ZrCp(NMe2)3 adsorbed on bare α-quartz SiO2(0001), closed by siloxane bridges, coverage 0.70 per nm², intact by r2SCAN+rVV10 -> shortest adsorbate-surface H(ads)···O(surf) contact (non-bonded) 2.45 Å, largest Δr(Zr–C) upon adsorption -0.039 Å, largest Δr(Zr–N) upon adsorption 0.026 Å
H2 adsorbed on hydroxylated α-Al2O3(0001), with 15.3 bridging OH per nm², coverage 0.73 per nm², intact by r2SCAN+rVV10 -> shortest adsorbate-surface H(ads)···O(surf) contact (non-bonded) 2.49 Å, largest change in H-H bond length on adsorption 0.006 Å